Calculated properties

When KSePS in #9 is calculated with DFT-PBEsol, the mean electronic relative permittivity is 5.154 and the long-wavelength refractive index (mean over directions) is 2.270.
We ran r2SCAN+D3(BJ)-ATM on CaS<sub>3</sub> in #41 (under biaxial strain of -2.25% in the (001) plane) (remark: doubtful) and found that its mean electronic relative permittivity is 5.753 and its long-wavelength refractive index (mean over directions) is 2.398.
When Zn<sub>3</sub>TeS<sub>2</sub> in #24 is calculated with DFT-PBEsol (remark: doubtful), the mean electronic relative permittivity is 9.997 and the long-wavelength refractive index (mean over directions) is 3.162.
When Al<sub>4</sub>P<sub>2</sub>AsSb in #25 is calculated with DFT-PBEsol (remark: doubtful), the mean electronic relative permittivity is 9.656 and the long-wavelength refractive index (mean over directions) is 3.107.
We ran GAM on Ba<sub>2</sub>LaNbO<sub>6</sub> in #12 and found that its mean electronic relative permittivity is 4.809 and its long-wavelength refractive index (mean over directions) is 2.193.
We ran DFT (r2SCAN) on AgAlSnTe<sub>3</sub>S in #1 and found that its mean electronic relative permittivity is 8.569 and its long-wavelength refractive index (mean over directions) is 2.927.
We ran GAM on K<sub>3</sub>Au<sub>3</sub>P<sub>2</sub> in #166 and found that its mean electronic relative permittivity is 6.984 and its long-wavelength refractive index (mean over directions) is 2.643.
We ran r2SCAN+D3(BJ) on SrPtO3 in P6322 and found that its mean electronic relative permittivity is 4.327, its long-wavelength refractive index (mean over directions) is 2.080 and its birefringence (extraordinary less ordinary index) is 0.581.
When NaLuBi<sub>2</sub>O<sub>6</sub> in #146 is calculated with GAM (remark: doubtful), the mean electronic relative permittivity is 6.240 and the long-wavelength refractive index (mean over directions) is 2.498.
We ran N12 on Al<sub>2</sub>Ga<sub>2</sub>SiO<sub>8</sub> in #12 and found that its mean electronic relative permittivity is 3.222 and its long-wavelength refractive index (mean over directions) is 1.795.
We ran DFT (r2SCAN) on CsZnAgSe<sub>2</sub> in #67 and found that its mean electronic relative permittivity is 5.001 and its long-wavelength refractive index (mean over directions) is 2.236.
As measured, unstrained PbTe (Fm-3m) has an electronic permittivity of 32.8 and a refractive index of 5.5 (infrared). When rocksalt PbTe in #225 (uniaxial strain ∥ [111]: +2.4%) is calculated with SG4 (remark: doubtful), the mean electronic relative permittivity is 30.24 and the long-wavelength refractive index (mean over directions) is 5.499.
When Li3H3P2 in Pm is calculated with DFT (LDA), the mean electronic relative permittivity is 4.629 and the long-wavelength refractive index (mean over directions) is 2.151.
When NaAgZnSiTe<sub>4</sub> in #82 is calculated with DFT-PBEsol (remark: doubtful), the mean electronic relative permittivity is 8.521 and the long-wavelength refractive index (mean over directions) is 2.919.
When Li<sub>2</sub>AgAuTiS<sub>4</sub> in #23 is calculated with DFT-PBEsol, the mean electronic relative permittivity is 6.422 and the long-wavelength refractive index (mean over directions) is 2.534.
When Ca3N2 in R-3c is calculated with HLE16, the mean electronic relative permittivity is 5.372 and the long-wavelength refractive index (mean over directions) is 2.318.
We ran DFT-PBEsol on Sr<sub>5</sub>AsP<sub>7</sub> in #8 (remark: doubtful) and found that its mean electronic relative permittivity is 9.762 and its long-wavelength refractive index (mean over directions) is 3.124.
We ran DFT-PBEsol on AgAl<sub>3</sub>As<sub>2</sub>Se<sub>2</sub> in #115 (remark: doubtful) and found that its mean electronic relative permittivity is 8.454 and its long-wavelength refractive index (mean over directions) is 2.908.
We ran PBEsol+D3(BJ) on Li<sub>4</sub>HF<sub>3</sub> in #221 (+1.5% shear, axes [110] and [001]) and found that its mean electronic relative permittivity is 2.368 and its long-wavelength refractive index (mean over directions) is 1.539.
When enargite-type Cu<sub>3</sub>PS<sub>4</sub> (under biaxial strain of -0.8% in the (001) plane) is calculated with DFT-PBEsol (remark: doubtful), the mean electronic relative permittivity is 10.22 and the long-wavelength refractive index (mean over directions) is 3.196.
When BaSrCa<sub>2</sub>O<sub>4</sub> in #123 is calculated with DFT-PBEsol, the mean electronic relative permittivity is 4.013, the long-wavelength refractive index (mean over directions) is 2.003 and the birefringence (extraordinary less ordinary index) is 0.001.
When Ag<sub>4</sub>Au<sub>2</sub>TaNbS<sub>8</sub> in #115 is calculated with DFT (r2SCAN), the mean electronic relative permittivity is 5.108 and the long-wavelength refractive index (mean over directions) is 2.260.
We ran r2SCAN+D3(BJ) on SiGeN2O in P21 and found that its mean electronic relative permittivity is 3.484 and its long-wavelength refractive index (mean over directions) is 1.867.
We ran EV93 on RbYSTe in #160 (fixed CsYSTe cell) and found that its mean electronic relative permittivity is 5.249, its long-wavelength refractive index (mean over directions) is 2.291 and its birefringence (extraordinary less ordinary index) is -0.341.
In experiments on KCN (Fm-3m), the refractive index is 1.41 (single crystal, at 589 nm, 298 K). We ran r2SCAN+D4 on KCN in #62 and found that its mean electronic relative permittivity is 1.548 and its long-wavelength refractive index (mean over directions) is 1.244.
We ran r2SCAN+D4 on BaZnO2 in Cmcm and found that its mean electronic relative permittivity is 4.126 and its long-wavelength refractive index (mean over directions) is 2.031.
When NaIn<sub>2</sub>GaI<sub>4</sub> in #10 (uniaxial strain ∥ [001]: -0.75%) is calculated with DFT-PBEsol (remark: doubtful), the mean electronic relative permittivity is 7.272 and the long-wavelength refractive index (mean over directions) is 2.697.
We ran r2SCAN+D3(BJ) on Be<sub>4</sub>Te<sub>3</sub>Se in #38 and found that its mean electronic relative permittivity is 6.337 and its long-wavelength refractive index (mean over directions) is 2.517.
When Ba<sub>2</sub>CaSnS<sub>4</sub> in #10 is calculated with DFT (r2SCAN), the mean electronic relative permittivity is 5.942 and the long-wavelength refractive index (mean over directions) is 2.438.
We ran DFT-PBEsol on Sc<sub>2</sub>S<sub>2</sub>Te in #71 (remark: doubtful) and found that its mean electronic relative permittivity is 10.99 and its long-wavelength refractive index (mean over directions) is 3.316.
We ran DFT (r2SCAN) on KTlGeCl5Br in Imm2 and found that its mean electronic relative permittivity is 3.392 and its long-wavelength refractive index (mean over directions) is 1.842.
When K<sub>2</sub>AgSbO<sub>4</sub> in #82 ((001) plane strained biaxially by +2%, remaining dimensions unchanged) is calculated with DFT-PBEsol (remark: doubtful), the mean electronic relative permittivity is 3.831 and the long-wavelength refractive index (mean over directions) is 1.957.